Simulation summary

Within GGA-PBEsol, In-doped m-HfO2 (P21/c), 12.5 cat% In, with 3.12% compensating O vacancies (zero external stress, random alloy modelled by one Hf28In4O62 SQS) (remark: not checked against measurements) is found to have a calculated E_g (counting any defect levels) of 3.52 eV.